Calculated properties

| Formula | Symmetry | Method | Result |
|---|---|---|---|
| orthorhombic Cs4In3AlSi2P8 | P222 | r2SCAN+rVV10 | elongation of the equilibrium shape 1.11; flatness of the equilibrium shape 1.52; share of the equilibrium shape on its main form of face 47 %; mean surface energy of the equilibrium shape 0.46 J/m²; formation energy of a 5 nm particle -0.400 eV per atom; sphericity of the equilibrium shape 0.90 |
| monoclinic La8Ga15SbO36 | Cm | r2SCANh | volume 13.2 Å³/atom |